First-principles data

Compound; Case; Theory; Remark; Result
gas-phase ligand-exchange reaction MoOF₄ + AlCl₃ → MoOClF₃ + AlCl₂F; -; CCSD(T)//ωB97X-D3(BJ); not checked against measurements; enthalpy change from reactants to products at 298 K -11.5 kJ mol⁻¹
gas-phase reaction Sb(SiMe3)3 + HF → Sb(SiMe3)2F + SiHMe3; -; ωB97M-V//PBE0-D3(BJ); not checked against measurements; "reaction enthalpy change, ΔH_rxn (298 K) 22.3 kJ mol⁻¹; ΔGr at 298 K and 1 bar 6 kJ mol⁻¹; ΔGr at 500 K and 1 bar -6 kJ mol⁻¹; ΔGr at 700 K and 1 bar -17 kJ mol⁻¹"
gas-phase reaction TaI5 + H2S → TaI4(SH) + HI; -; ωB97M(2)//PBE0-D3(BJ); not checked against measurements; reaction enthalpy change, ΔH_rxn (298 K) 20.3 kJ mol⁻¹
the gas-phase reaction ZnCl(OtBu) → ZnCl(OH) + Me2C=CH2; -; CCSD(T)//PBE0-D3(BJ); not checked against measurements; reaction enthalpy change, ΔH_rxn (298 K) 66.0 kJ mol⁻¹
gas-phase protolysis TiCpCl3 + HCOOH → Ti(HCOO)CpCl2 + HCl; -; PW6B95-D3(BJ)//ωB97X-D3(BJ); the same calculation in ωB97M-V missed its lab check on transition metals' reaction enthalpies; enthalpy change from reactants to products at 298 K 20.1 kJ mol⁻¹
homogeneous gas-phase silylation step SiH₃N(CH₃)₂ + SiH₂Cl₂ → SiH₃SiHCl₂ + HN(CH₃)₂; -; PW6B95-D3(BJ)//ωB97X-D3(BJ); not checked against measurements; enthalpy change from reactants to products at 298 K 44.6 kJ mol⁻¹
the gas-phase oxidative addition RhCp(CO) + H2O → RhHCp(OH)(CO); -; CCSD(T)//ωB97X-D3(BJ); the same calculation in ωB97M-V missed its lab check on transition metals' reaction enthalpies; enthalpy change from reactants to products at 298 K -44.8 kJ mol⁻¹
MoCl₄ + SiCl₄ abstraction channel of the gas-phase MoCl₅ + SiCl₃ reaction; -; PW6B95-D3(BJ)//ωB97X-D3(BJ); the same calculation in ωB97M-V missed its lab check on transition metals' reaction enthalpies; enthalpy change from reactants to products at 298 K -270.0 kJ mol⁻¹
gas-phase reaction SiH3(nPr) → SiH4 + propene; -; CCSD(T)//PBE0-D3(BJ); not checked against measurements; reaction enthalpy change, ΔH_rxn (298 K) 108.0 kJ mol⁻¹
gas-phase reaction SiCl(CH3)3 + Si(OH)2(OSiH3)2 → Si(CH3)3(OSi(OH)(OSiH3)2) + HCl; "second reactant: a molecular model of a geminal silanol; surface modeled: silica"; PBE0-D3(BJ)//ωB97X-D3(BJ); not checked against measurements; enthalpy change from reactants to products at 298 K -14.5 kJ mol⁻¹
gas-phase reaction SiH3OCH3 → SiH2OCH3 + H; -; r2SCAN+rVV10//PBE0-D3(BJ); not checked against measurements; molar enthalpy of reaction at 298 K 367.0 kJ mol⁻¹
gas-phase reaction AlH(CH3)2 → Al(CH3)2 + H; -; r2SCAN+rVV10//PBE0-D3(BJ); not checked against measurements; molar enthalpy of reaction at 298 K 339.3 kJ mol⁻¹
gas-phase reaction SiBr3N(CH3)2 → SiBr2N(CH3)2 + Br; -; rev-vdW-DF2//PBE0-D3(BJ); not checked against measurements; molar enthalpy of reaction at 298 K 353.3 kJ mol⁻¹
gas-phase reaction GaH2Cl → GaH + HCl; -; r2SCAN-D4//PBE0-D3(BJ); not checked against measurements; reaction enthalpy change, ΔH_rxn (298 K) 200.8 kJ mol⁻¹
gas-phase reaction Al(CH3CH(CH3)O)(N(CH3)2)2 → Al(N(CH3)2)2(CH3CHO) + CH3; -; optB88-vdW//PBE0-D3(BJ); not checked against measurements; molar enthalpy of reaction at 298 K 336.7 kJ mol⁻¹
gas-phase reaction Al(CH3CH(CH2)CH3)2(MeCp) → Al(CH3CH(CH2)CH3)(MeCp) + CH3CH(CH2)CH3; -; RPBE//PBE0-D3(BJ); not checked against measurements; molar enthalpy of reaction at 298 K 235.6 kJ mol⁻¹
gas-phase reaction Zn(C2H5)(acac) → ZnH(acac) + C2H4; acac: acetylacetonate; r2SCAN-D4//PBE0-D3(BJ); the same calculation in ωB97M-V missed its lab check; molar enthalpy of reaction at 298 K 101.8 kJ mol⁻¹
gas-phase reaction CH3CHCH2 → CH2CHCH2 + H; -; r2SCAN+rVV10//PBE0-D3(BJ); -; molar enthalpy of reaction at 298 K 338.1 kJ mol⁻¹
H + AlH(CH₃)₂ → H₂ + AlH(CH₂)(CH₃) (abstraction, gas phase); -; CCSD(T)//ωB97X-D3(BJ); -; enthalpy change from reactants to products at 298 K -27.1 kJ mol⁻¹
the gas-phase reaction Hf(NEt2)4 → HfH(NEt2)3 + EtN=CHMe; -; r2SCAN-D4//PBE0-D3(BJ); not checked against measurements; reaction enthalpy change, ΔH_rxn (298 K) 160.8 kJ mol⁻¹
gas-phase reaction CH3Br → CH3 + Br; -; optB88-vdW//PBE0-D3(BJ); -; molar enthalpy of reaction at 298 K 289.4 kJ mol⁻¹
gas-phase reaction SiF2I2 → SiF2I + I; -; rev-vdW-DF2//PBE0-D3(BJ); -; molar enthalpy of reaction at 298 K 288.5 kJ mol⁻¹
gas-phase reaction Si(OCH3)3(CH2CH2CH3) + cyclo[OSiH2OSiH2OSiH2OSiH2] → Si(OCH3)2(CH2CH2CH3)(OSiH2OSiH2OSiH2OSiH2OCH3); "second reactant: a molecular model of a siloxane ring of four Si; surface modeled: silica"; PBE0-D3(BJ)//ωB97X-D3(BJ); not checked against measurements; enthalpy change from reactants to products at 298 K -38.3 kJ mol⁻¹
gas-phase reaction Mo(NtBu)2(NMe2)2 + HF → Mo(NtBu)2F(NMe2) + HNMe2; -; ωB97M(2)//PBE0-D3(BJ); not checked against measurements; reaction enthalpy change, ΔH_rxn (298 K) -55.3 kJ mol⁻¹